First-principles data

formula & space group & system & theory & remark & highest zone-center phonon frequency [cm⁻¹] \\
\hline
SnGeSi3 & R3m & - & PET-OMat-S (machine-learned potential) & without LO-TO splitting & 459 \\
TiAu4Ag & C2/m, No. 12 & - & GGA-PBEsol & without LO-TO splitting & 201 \\
In3Sb2 & P-3m1, No. 164 & - & DFT-LDA & without LO-TO splitting & 133 \\
L12 CrNi3 & Pm-3m & +2% uniaxial strain along [001], other dimensions held & r²SCAN & without LO-TO splitting & 280 \\